{"compound": "(010)-oriented monoclinic LiCu₄O₈ surface", "space_group": "C2/m", "method": "r2SCAN meta-GGA", "surface energy σ [J/m²]": 0.2}